First-principles data

orthorhombic Ag2Ca (space group Imma, #74)
functional: optB86b-vdW
density of states within about 0.4 eV of the Fermi level: 0.412 states/eV per atom

monoclinic Rh2AsBi (space group P2_1/c, #14), neutral Bi-site vacancy, supercell of 32 atoms
functional: DFT (r2SCAN)
mean outward shift of the defect site's first shell of neighbours: 0.061 Å
largest shift of a host atom: 0.128 Å